Simulation summary

| formula | symmetry | method | remark | result |
|---|---|---|---|---|
| CaB₂O₄ | Cccm, orthorhombic | PBEsol | doubtful | reciprocal of the direction-averaged inverse hole effective mass 1.361 m_e |
| LuYAt₆ | Amm2, orthorhombic | MGGAC | - | reciprocal of the direction-averaged inverse hole effective mass 1.015 m_e |
| chalcopyrite BeGeN₂ | - | revTPSS | - | reciprocal of the direction-averaged inverse hole effective mass 0.500 m_e |
| La₂CN₂O₂ | P3̄m1, trigonal | PBEsol | doubtful | reciprocal of the direction-averaged inverse hole effective mass 2.357 m_e |
| ordered SrSe₀.₇₅Te₀.₂₅ | I4/mmm, tetragonal | GLLB-SC | - | reciprocal of the direction-averaged inverse hole effective mass 0.511 m_e |
| Cd4Bi6O13 | Amm2 | PBEsol | doubtful | reciprocal of the direction-averaged inverse hole effective mass 1.552 m_e |
| Rb2KNbO4 | I-42m | r2SCAN | - | reciprocal of the direction-averaged inverse hole effective mass 3.221 m_e; shear modulus (VRH average) 7.86 GPa; Young's modulus E in the Hill approximation 21.80 GPa; C11 38.87 GPa; C12 25.92 GPa |
| TiLa₂SrO₆ | C2/m, monoclinic | PBEsol | - | reciprocal of the direction-averaged inverse hole effective mass 1.661 m_e |
| AuCs₅O₂Se | P4/mmm, tetragonal | r2SCAN | doubtful | reciprocal of the direction-averaged inverse hole effective mass 1.896 m_e |
| MgHgO2 | R-3m | r2SCAN+D3(BJ) | - | reciprocal of the direction-averaged inverse hole effective mass 1.324 m_e |
| CuLi₅O₂Te | P4/mmm, tetragonal | PBEsol | doubtful | reciprocal of the direction-averaged inverse hole effective mass 0.414 m_e |
| Cu₂AgFrSe₂ | C2/m, monoclinic | PBEsol | - | reciprocal of the direction-averaged inverse hole effective mass 0.550 m_e; shear modulus (VRH average) 8.35 GPa; Young's modulus E in the Hill approximation 21.51 GPa; ν_H 0.288; longitudinal sound speed in the polycrystalline material 2.248 km s⁻¹ |
| BaRbSb | P6₃/mmc, hexagonal | MVS | - | reciprocal of the direction-averaged inverse hole effective mass 0.227 m_e |
| Zn2Ge2P3Bi | C2 | r2SCAN | - | reciprocal of the direction-averaged inverse hole effective mass 0.206 m_e |
| AlTlSrTeSe₃ | Aem2, orthorhombic | r2SCAN+D3(BJ)-ATM+SOC | - | reciprocal of the direction-averaged inverse hole effective mass 0.489 m_e |
| Ag₂KCsTe₂ | P3̄m1, trigonal | TM | - | reciprocal of the direction-averaged inverse hole effective mass 0.170 m_e |